{"compound": "loss of Cl⁻ from RuOCl3 on gas-phase electron attachment to leave neutral RuOCl2", "method": "r2SCAN-D4//ωB97X-D3(BJ)", "remark": "not checked against measurements; a ground state's spin is unsure", "thermochemical threshold energy at 0 K [eV]": -0.88}
{"compound": "the gas-phase dissociative ionization e⁻ + BBr3(CO) → BBr2(CO)⁺ + Br + 2 e⁻", "method": "CCSD(T)//ωB97X-D3(BJ)", "remark": "not checked against measurements", "thermochemical threshold energy at 0 K [eV]": 10.54}